DFT results

When the etch step (*Si)2(*SiCl)Si• + CH2F2(g) → (*Si)2(*SiCl)SiF + CH2F(g) (the dangling bond taking F from CH2F2) on Si(100)(2×1) with two Cl atoms per dimer (one on each Si) (cell area 1.18 nm²) is calculated with HSE06-D3(BJ)//r2SCAN+rVV10 (remark: its k-points omit Γ, so the gap may be too wide), the theoretical thin-slab bandgap (before the etch step, surface states included) is 1.48 eV, the pre-reaction highest occupied energy level of the slab with respect to vacuum is -6.32 eV, the slab conduction band minimum (CBM) including surface states, relative to vacuum, before reaction is -4.84 eV, the theoretical thin-slab band gap including surface states after the reaction step and removal of any gaseous product is 1.95 eV, the top of the slab's occupied states relative to vacuum at the end of the step, with any evolved gas removed is -6.61 eV and the vacuum-aligned lowest unoccupied level of the product slab, free of gaseous products is -4.66 eV.

We ran r2SCAN + a wind-force scattering model on the jump of one host Cu atom into a neighboring Cu vacancy in Cu3Al [Pmmn] (2.57 Å jump with fractional vector 0, -0.25, 0.5, from the 2b Cu site to the 4e Cu site, with the a axis shorter than b) (remark: this method missed its lab check) and found that its electron-wind coefficient K = Z*_wind ρ for current along the jump (negative for a push along the electron flow) is -128 uOhm cm, its K (= Z*_w·ρ, I ∥ b, negative along the electron flow) is -144 uOhm cm and its product of resistivity and wind effective charge number, K, current along the c axis (negative if the atom is pushed with the electrons) is -123 uOhm cm.

We ran r2SCAN on a free-standing 0.61 nm diameter [110] nanowire of NbAs [I41md] (8 atoms per repeat, as Nb4As4) (remark: partly reconstructed from the ideal cut) and found that its mean change in bond length after relaxation, relative to the as-cut structure is 3.4 % and its maximum internuclear distance across the wire is 4.5 angstrom.

When an unsupported (010) nanosheet comprising 4 cationic layers of orthorhombic Pca21-Hf0.5Zr0.5O2 (polar axis along c, alternating Hf and Zr planes, 2 H2O adsorbed per 27 Å² surface cell on each side) is calculated with r2SCAN on r2SCAN+rVV10 geometries (remark: not checked against measurements), the formation energy relative to monoclinic P21/c bulk and gas-phase H2O at 0 K is -3.3 meV per cation and the ΔE_bulk of the parent phase relative to the m-phase (P21/c) is 54.6 meV per cation.

We ran LC-ωPBE-D3(BJ)/SMD//B3LYP-D4 on Si(OSiH3)(CH3)2–OSiH3 + HF·H3O⁺ (aqueous Si–O cleavage, low-k OSG cluster model) (1 M pre-complexed etchant, +3 explicit H2O, direct reaction, no adduct formed) (remark: this method missed its lab check; the change with temperature is unreliable) and found that its log10 of the pseudo-first-order Eyring rate constant per bond in s⁻¹ at 80 °C and 1 mol/L preassociated etchant is -0.9.

We ran r2SCAN on AlN (wurtzite), O content 12.5% of anion sites, compensating cation vacancies 4.17% of cation sites (Al46N42O6 cell at zero stress, uniform ferroelectric switching through the h-BN-like structure) (remark: the same calculation in r2SCAN+rVV10 missed its lab check; real films switch at far lower fields) and found that its E_c (intrinsic, max. path slope, forward) is 30.2 MV/cm and its backward-switching intrinsic E_c, from the steepest gradient of the energy–polarization path is 30.1 MV/cm.

When the etch step (*O)2SiF(OH) + HF(g) + HF(g) → (*O)SiF2(OH) + *OH + HF(g) (HF breaking the Si-O back bond, with a second HF as the proton's relay) on a-SiO2, surface OH number density = 4.1 per nm² (one Si at the site coordinated before the step to F at 1.59 Å and O at 1.59, 1.61 and 1.63 Å, 1.45 nm² simulation cell) is calculated with ωB97M-V//r2SCAN+rVV10 with a CCSD(T) cluster correction (remark: r2SCAN+rVV10 missed its lab check on barriers; a better way to the gas may need less; one patch of a glass that a learned potential made; one site of one small amorphous model; the reference surface relaxed to a lower form; the surface is metastable, as it has a lower form), the effective barrier including desorption, defined as the largest rise from any state to a later state is 1.08 eV.

When an O2_i molecule in a-In-Ga-Zn-O at an In:Ga:Zn atomic ratio of 1:3:6 (site: beside a void, species at charge 0: triplet O2, metal bonds: Zn at 2.32 Å for one O and none for the other, Fermi level: CBM, reference: O2 gas) is calculated with HSE06 (remark: a learned potential made the glass; not checked against measurements, and a related check on crystals missed; without dispersion; one site in one model), the E_f (q = 0) is 1.10 eV and the E_f (q = -1) is -0.08 eV.

When F⁻ attack on the germanium model cluster GeH2(GeH3)-GeH3 with Ge–Ge bond rupture in aqueous solution (1 M etchant, +3 explicit H2O, direct reaction, no adduct formed) is calculated with r2SCAN-D4/SMD//B3LYP-D4 (remark: this method missed its lab check; the change with temperature is unreliable; ωB97M-V's barriers for Ge and SiGe are far above those from measured etch rates), the lg(k/s⁻¹) per bond from Eyring theory at 80 °C and c(etchant) = 1 mol/L is -10.5.

When the etch step CH2F2(g) → CH2F (on 1 O and 1 Ti) + F (on 1 Ti) (CH2F2 breaking its C-F bond) on bare anatase TiO2(101) (1.16 nm² cell) is calculated with r2SCAN+rVV10, the zero-point vibrational energy (ZPVE) correction to the barrier height from the adsorbed state is -0.04 eV, the ZPE correction to the transition-state energy relative to the separated reactants is -0.01 eV, the zero-point energy correction to the adsorption energy prior to reaction is 0.02 eV and the ΔZPE_rxn (separated reactants → product) is 0.02 eV.

When a C atom (bonded to 3 H and Si; C-Si 1.84 Å) of intact adsorbed SiMe2(NMe2)2 on amorphous Al2O3 with 7.2 OH per nm² (coverage 0.90 per nm²) is calculated with r2SCAN ΔSCF on r2SCAN+rVV10 geometries (remark: its lab check passed, but had no case like this; one small patch, and a learned potential made the glass; the surface is metastable, as it has a lower form), the C 1s binding energy (referenced to the vacuum level of the adsorbate-free surface, calibrated to one measured line) is 289.65 eV.

We ran binary-encounter-Bethe (BEB) theory on Hartree-Fock orbitals with an ωB97M-V threshold on gaseous Mo(EtCp)2H (name: bis(ethylcyclopentadienyl)hydridomolybdenum) (remark: not checked against measurements; Hartree-Fock's electronic state may differ from DFT's) and found that its total electron ionization cross section at 8 eV is 0.403 Å², its total electron ionization cross section at 10 eV is 1.44 Å², its total electron ionization cross section at 12 eV is 3.48 Å², its total electron ionization cross section at 15 eV is 7.10 Å², its total electron ionization cross section at 20 eV is 15.0 Å² and its total electron ionization cross section at 30 eV is 26.6 Å².

We ran r2SCAN on C at the O position paired with N at the O position in c-indium(III) oxide (charge +3, C1 symmetry, local vibrational mode: the 3rd highest of 7) and found that its fraction of the mode's kinetic energy on one O atom 1.35 Å from the defect C atom is 0.39, its fraction of the mode's kinetic energy on one O atom 1.32 Å from the defect C atom is 0.27, its kinetic energy distribution (KED) fraction for the N atom in the defect is 0.24, its kinetic energy distribution (KED) fraction for the C atom in the defect is 0.10 and its angular deviation from ⟨111⟩ of the motion of the nitrogen atom in the defect is 11 degrees.

We ran r2SCAN on an O atom (bonded to 2 In and 2 Ga; 3.73 Å from the defect) at an O vacancy (charge 0; the missing O was bonded to 4 In; nearest metals In at 1.9 Å, In at 2.1 Å, In at 2.2 Å, Ga at 3.3 Å and In at 3.6 Å) in non-crystalline In-Ga oxide of metal composition In:Ga = 1:2 (remark: such values missed their lab check; a learned potential made the glass) and found that its oxygen-17 quadrupolar coupling C_Q is 3.21 MHz and its EFG asymmetry parameter η is 0.28.

We ran r2SCAN+rVV10 on the reaction Si-O + H2 → Si-H + H-O of one molecule with one Si-O bond in amorphous Si42C10O64 cell representing H-free SiOC with 9 at.% C (once the molecule has reacted with one 1.7 Å bond chosen for a low TS, where the attacked Si had bonds to 3 O and 1 C, and the leaving O to 2 Si with a bond angle of 125°) (remark: the glass is a bond-switching model) and found that its Si–O distance for the scissile bond (attacked to departing atom) is 3.07 angstrom, its interatomic distance from the attacked Si center to the attacking H of the reacting molecule is 1.47 angstrom, its d(H_attacking–H_transferred) is 2.46 angstrom and its r(leaving O···transferred H) is 0.97 angstrom.

We ran PBEsol on Zn-Zr co-doped wurtzite AlN with 4.17% Zn and 4.17% Zr on the cation sites (no applied stress, one quasirandom Al44Zn2Zr2N48 supercell, single-domain homogeneous reversal by way of the h-BN-type structure) (remark: the same calculation in r2SCAN+rVV10 missed its lab check; real films switch at far lower fields) and found that its E_c (intrinsic, max. path slope, forward) is 24.1 MV/cm and its backward-switching intrinsic E_c, from the steepest gradient of the energy–polarization path is 24.2 MV/cm.

We ran r2SCAN+rVV10 on the reaction Si-N + CH3OH → Si-OCH3 + H-N of one molecule with one Si-N bond in amorphous hydrogenated silicon carbonitride (a-SiCN:H) containing 39 at.% hydrogen (Si36N22C28H54 model) (at one 1.77 Å bond picked as typical, with the attacked Si bonded to 1 N and 3 C, and the leaving N to 3 Si at angles of 113° and 119° to the bond, in the product) (remark: the glass is a bond-switching model) and found that its Si–N distance for the scissile bond (attacked to departing atom) is 3.38 angstrom, its Si–O distance (attacked atom to the molecule's O) is 1.67 angstrom, its d(O_molecule–H_transferred) is 1.62 angstrom and its r(leaving N···transferred H) is 1.03 angstrom.

We ran transition-state theory on r2SCAN+rVV10 on the reaction Mo(NMe2)4 → C8H23MoN4* + H* (by C-H scission; Mo(NMe2)4 = tetrakis(dimethylamido)molybdenum) on bare Pt(111) (1.07 nm² cell, gas at 10 Pa) (remark: this method missed its lab check on sticking probabilities; assumes that the H is carried off; its electronic state is in doubt; with estimated vibrations) and found that its log10 of the net rate per site in s⁻¹ at 150 °C, ignoring competing reactions is 4.2, its log10 of the net rate per site in s⁻¹ at 250 °C, ignoring competing reactions is 4.1, its log10 of the net rate per site in s⁻¹ at 350 °C, ignoring competing reactions is 4.1 and its log10 of the net rate per site in s⁻¹ at 450 °C, ignoring competing reactions is 4.1.

When the reaction RhCp(CO)2* + O* → Rh(cyclo[CCHCHCHCH])(CO)2* + OH* on Rh(111) precovered with 10.2 O per nm² (supercell area of 1.57 nm²) is calculated with RPBE//rev-vdW-DF2, the E_act vs. separately adsorbed reactants is 2.18 eV.

When 5-atom Pt cluster on a free-standing MoS2 monolayer with 1/16 of the top-layer S atoms removed (most stable structure located, not reacted with the substrate) is calculated with rev-vdW-DF2 (remark: the same calculation in r2SCAN+rVV10 missed its lab check; the program warned about an electronic state), the per-atom atomization energy of the supported cluster, to free atoms and the bare surface is 4.56 eV.

When the gas-phase reaction e + CBr3I → CBr3 + I⁺ + 2e is calculated with ωB97M-V//ωB97X-D3(BJ), the thermodynamic threshold (T = 0 K) is 11.93 eV.

When interstitial H in amorphous In-Ga oxide (In:Ga = 2:1) (180-atom sample no. 6) is calculated with HSE06 (relaxed in HSE06) (remark: a learned potential made the glass; the activation energy is too high, to judge by measurements), the long-range diffusion barrier relative to the most stable site, q = +1 is 1.48 eV.

When an O atom (bonded to 1 In and 2 Ga; to 2 In and 2 Ga without the defect; 2.78 Å from the defect) at an O vacancy holding one H (charge -1; as H on metal; the missing O was bonded to 1 In and 2 Ga; nearest metals In at 1.5 Å, Ga at 1.7 Å, Ga at 2.7 Å, Ga at 3.5 Å and In at 3.7 Å) in non-crystalline In-Ga oxide of metal composition In:Ga = 1:1 is calculated with r2SCAN (remark: not checked against measurements; a learned potential made the glass; metals trap two of the electrons, and in HSE06 such forms are almost never as stable as charge +1; without the cell's charged background, about 0.2 eV higher per unit of positive charge; with the core hole its sign may differ), the initial-state oxygen 1s core-electron binding energy minus its mean value in the film without defects is 0.14 eV and the O 1s BE shift (initial state only, same atom, defective minus pristine) is 0.22 eV.

When Zn on Sn's site next to a vacancy of O in rutile SnO2 [P42/mnm] (charge 0, atom: Zn with 5 O at 1.96 to 2.10 Å, part of the defect) is calculated with r2SCAN ΔSCF (remark: such values missed their lab check, which had only other elements), the Zn 2p BE shift referenced to the zinc-on-tin defect with charge -2 is 1.18 eV, the Zn 2p initial-state CLS vs. Zn_Sn (q = -2) is 1.39 eV and the final-state component of the Zn 2p CLS (vs. Zn_Sn with q = -2) is -0.21 eV.

When the gas-phase ligand exchange Ir(MeCp)(chd) + AlH3 → IrH(chd) + AlH2(MeCp) (chd: 1,3-cyclohexadiene) is calculated with PW6B95-D3(BJ)//ωB97X-D3(BJ) (remark: not checked against measurements), the 298 K reaction enthalpy is 148.4 kJ/mol.

When an In atom (bonded to 4 O; 3.48 Å from the defect) at interstitial H (charge +1; as a hydroxyl; nearest metals Ga at 2.5 Å, In at 2.5 Å, In at 2.5 Å, Zn at 2.7 Å and In at 3.3 Å) in In-Ga-Zn oxide (amorphous, 4:1:1 metal atomic ratio) is calculated with r2SCAN (remark: such values missed their lab check, which had only other elements; a learned potential made the glass; the sign means little, as η is near 1), the nuclear quadrupole interaction constant C_Q(¹¹⁵In) is -145 MHz and the EFG asymmetry parameter η is 0.95.

When an O atom (bonded to 1 In, 1 Ga and 2 Zn; 2.96 Å from the defect) at an O vacancy holding one H (charge +1; as H on metal; the missing O was bonded to 1 Ga and 2 Zn; nearest metals Zn at 1.7 Å, Zn at 1.8 Å, Ga at 2.6 Å, Zn at 3.1 Å and Ga at 3.2 Å) in In-Ga-Zn oxide (amorphous, 1:1:2 metal atomic ratio) is calculated with r2SCAN (remark: not checked against measurements; a learned potential made the glass; without the cell's charged background, about 0.2 eV higher per unit of positive charge; with the core hole its sign may differ), the initial-state oxygen 1s core-electron binding energy minus its mean value in the film without defects is 0.03 eV and the O 1s BE shift (initial state only, same atom, defective minus pristine) is 0.07 eV.

When conversion of one MoO2Cl2(g) with 3 HCOOH(g) to Mo(s), releasing 3 CO2(g), 2 HCl(g) and 2 H2O(g) is calculated with ωB97M-V with measured sublimation enthalpies (remark: this method missed its lab check), the enthalpy of reaction at 298 K is -1.44 eV.

We ran LAK on r2SCAN geometries on an O atom (bonded to 2 Ga and 2 Zn at 1.82 to 2.35 Å) in InGaZnO4 (amorphous) (melt-quench model no. 5, without defects) (remark: such values missed their lab check; a learned potential made the glass; the sign means little, as η is near 1) and found that its oxygen-17 quadrupolar coupling C_Q is -2.73 MHz.

We ran DD-PBE0 on HSE06 geometries on a Si monovacancy in 4H-silicon carbide (polytype: 4H, defect charge: -1, total spin: 3/2, Si site: hexagonal, approx. defect point group: C3v) (remark: such values missed their lab check; not corrected for spin contamination; values under 150 MHz may be the supercell's) and found that its ZFS parameter D (spin-spin only) is 15 MHz and its magnitude of the transverse zero-field splitting from dipolar spin-spin coupling alone is 0.00 MHz.

When the reaction Ti(CH3CH(CH3)O)4* → Ti(CH3CH(CH3)O)3* + CH3CH(CH3)O* on Si-terminated C49-TiSi2(021) (axes a < c < b) is calculated with optB88-vdW//rev-vdW-DF2 (remark: the same calculation in rev-vdW-DF2 missed its lab check), the activation energy (E_a) relative to the adsorbed reactant state is 0.31 eV and the energy of the activated complex relative to the reactant in the gas phase is -1.71 eV.

When WCl5/a-Si3N4 (4.3 NH2 nm⁻², 4.3 NH nm⁻²) (molecularly adsorbed at 0.86 per nm²) is calculated with ωB97M-V//r2SCAN+rVV10 (remark: not checked against measurements; one small patch, and a learned potential made the glass; the surface is metastable, as it has a lower form; a bond of the surface opens), the binding energy to the surface (negative if bound) is -2.37 eV.